First-principles data

formula & symmetry & system & functional & remark & result & measured \\
\hline
KLiHgF6 & P312 & (11-20) surface, 5.4 Å film & r2SCAN+SOC & - & surface energy 0.2 J/m² & - \\
MgZnSi$_{2}$O$_{6}$ & C2/c, no. 15 & - & rigid-ion Morse (force field) & - & shear modulus (Hill average) 57.56 GPa; Young's modulus (Hill average) 144.1 GPa; Poisson's ratio (Hill average) 0.251; longitudinal speed of sound in a polycrystal 6.923 km/s; transverse speed of sound in a polycrystal 3.990 km/s; elastic Debye temperature 591.2 K & - \\
SrPd2Bi & R-3m & P substituting for Bi, 1 in 8 & rev-vdW-DF2 & doubtful: it includes the strain energy of another functional's geometry & substitution energy -0.1 eV & - \\
K4AgCl5 & I4 & - & HLE16 & doubtful & hole mass (harmonic mean over directions) 3.747 m_e & - \\
RbLaW$_{2}$O$_{8}$ & C2/m, no. 12 & P replacing O (P$_{O}$) (site 4 of 5), substituted fraction x = 1/16 & r2SCAN meta-GGA & - & calculated gap between filled and empty levels 0.759 eV & - \\
full-Heusler ZrNi$_{2}$In & - & (110) facet, 8.8 Å thick film & MS-PBEl & - & density of states within about 0.2 eV of the Fermi level 0.679 states/eV per atom & - \\
Ba$_{6}$NO$_{3}$F$_{2}$ & C2/m, no. 12 & - & DFT (PBEsol) & without LO-TO splitting & top optical phonon 330 cm⁻¹ & - \\
Zr2TiPd5 & I4/mmm & - & r2SCAN meta-GGA & - & energy of formation -0.7 eV per atom & - \\
Zr$_{2}$AuAl$_{2}$ & C2/m, no. 12 & - & PET-OMat-S (machine-learned potential) & - & shear modulus (Hill average) 51.08 GPa; Young's modulus (Hill average) 133.2 GPa; Poisson's ratio (Hill average) 0.303 & - \\
ScNiGa$_{4}$ & P2$_{1}$/m, no. 11 & In replacing Ga (In$_{Ga}$) (2-fold site), substituted fraction x = 1/16 & HSE06 hybrid DFT & - & density of states within about 0.4 eV of the Fermi level 0.231 states/eV per atom & - \\
Eu & P6$_{3}$/mmc, no. 194 & (10$\bar{1}$1) facet, 11.6 Å thick film & PBEsol+U & - & work function 2.7 eV & Eu (Im-3m): work function 2.6 eV \\
Y3Ni8Ag & R3m & - & r2SCAN meta-GGA & - & lattice constant a 4.959 Å; lattice constant c 24.45 Å & - \\
V4Mo3 & R-3m & Mn substituting for V (site 1 of 2), 1 in 16 & r2SCAN meta-GGA & - & substitution energy 0.2 eV & - \\
FeSi-type PdAl & - & vanadium replacing Pd, V doping level: 12.5% & DFT-LDA & - & density of states within about 0.4 eV of the Fermi level 0.394 states/eV per atom; spin polarisation near the Fermi level 16.40 %; net spin moment of the cell 2.948 μB; largest spin moment on one atom 2.168 μB & - \\
Ru5Pt & P-6m2 & - & OFR2 & doubtful: it includes the strain energy of another functional's geometry & energy of formation 0.0 eV per atom & - \\
SiCl$_{2}$ & Pnma, no. 62 & - & r2SCAN+D3(BJ) & - & lattice constant a 6.539 Å; lattice constant b 3.958 Å; lattice constant c 12.76 Å & - \\
perovskite LaZrNO$_{2}$ & - & neutral O vacancy (V$_{O}$), 40-atom simulation cell, with respect to the elemental phases & DFT (PBEsol) & - & defect formation energy 6.4 eV & - \\
Y$_{6}$Bi$_{2}$SbO$_{6}$ & Fmmm, no. 69 & - & r2SCAN meta-GGA & - & density of states within about 0.4 eV of the Fermi level 0.138 states/eV per atom; energy of mixing from Y2BiO2 and Y2SbO2 in the I4/mmm structure 0.094 meV/atom & - \\
MgCd$_{2}$Zn$_{2}$Se$_{5}$ & R3m, no. 160 & - & HSE03 & - & calculated band gap 1.7 eV & - \\
Al8PAs5Sb2 & Pm & neutral Sb-on-As antisite (site 4 of 5), 48-atom cell, from the pure elements & DFT (PBEsol) & - & defect formation energy 0.7 eV & - \\
In$_{2}$Al$_{2}$P$_{3}$As & Cmm2, no. 35 & neutral Al antisite on the In site (Al$_{In}$), 32-atom simulation cell, with respect to the elemental phases & DFT (PBEsol) & - & defect formation energy -0.7 eV & - \\
Sc3Pt2Al & Immm & (100) surface, 7.1 Å film & DFT (PBEsol) & - & work function 3.5 eV & - \\
LaRhSn$_{2}$ & Cmcm, no. 63 & - & HSE06 hybrid DFT & - & calculated band gap 0.0 eV & - \\
B2 RuAl & - & Au replacing Al (Au$_{Al}$), substituted fraction x = 1/16 & PET-OMat-S (machine-learned potential) & - & substitution energy 2.5 eV & - \\
3R-AgAlO$_{2}$ & - & vanadium replacing Ag, substituted fraction x = 1/7 & r2SCAN meta-GGA & - & lattice constant a 2.879 Å; lattice constant c 18.36 Å; mean distance from the doped site to its 2 nearest neighbours 2.013 Å; change in volume per atom -0.122 % & - \\
Sr$_{3}$Ca$_{4}$ & I4/mmm, no. 139 & - & r2SCAN meta-GGA & - & energy of formation 0.0 eV per atom & - \\
BaS$_{3}$ & Aea2, no. 41 & - & DFT-LDA & doubtful: it includes the strain energy of another functional's geometry & energy of formation -1.2 eV per atom & - \\
W$_{3}$MoS$_{4}$Se$_{2}$Te$_{2}$ & P3m1, no. 156 & P replacing S (P$_{S}$) (site 4 of 4), substituted fraction x = 1/16 & DFT (PBEsol) & doubtful: it includes the strain energy of another functional's geometry & substitution energy 1.3 eV & - \\
Be$_{2}$Zn$_{5}$Hg$_{3}$Te$_{10}$ & Pm, no. 6 & - & DFT (PBEsol) & - & mean electron mass 0.06 electron masses & - \\
Ca$_{3}$Pt$_{2}$Au & Cmmm, no. 65 & (100) facet, 4.9 Å thick film & r2SCAN meta-GGA & - & density of states within about 0.2 eV of the Fermi level 0.210 states/eV per atom & - \\
AgGaTe$_{2}$ & P2$_{1}$/c, no. 14 & (010) facet, 4.1 Å thick film & HSE06 hybrid DFT & - & calculated band gap 2.6 eV & bulk AgGaTe2 (chalcopyrite, I-42d): band gap 1.32 eV (300 K) \\
Ti$_{4}$Mo$_{2}$NiRh & P4/mmm, no. 123 & - & r2SCAN meta-GGA & - & density of states within about 0.4 eV of the Fermi level 0.609 states/eV per atom; energy of mixing from Ti2MoNi and Ti2MoRh in the Fm-3m structure -5.382 meV/atom & - \\